First-principles data

Within PBEsol, HgAsP in C2 ([010] axis strained uniaxially by -1.2%) is found to have a near-Fermi-level density of states (DOS, window half-width ≈ 0.2 eV) of 0.305 states/eV per atom and a uniaxial stress σ (positive in tension) of -1.349 GPa.